Calculated properties

Within DD-PBE0 on HSE06 geometries, a Na_Mg-Na_Mg pair in MgO (magnesium monoxide) (space group Fm-3m) (charge -1, spin 1/2, about C2v symmetry, nucleus: Mg with 6 O at 2.03 to 2.12 Å, 2.05 Å from the atom with the most spin, mean of 2 alike) (remark: HSE06, which gave the structure, may spread the hole too far; the isotropic part lacks core polarization) is found to have a ²⁵Mg Fermi contact term a_iso of 5.08 MHz and an anisotropic ²⁵Mg hyperfine coupling constant b (A∥ = a + 2b) of -0.59 MHz.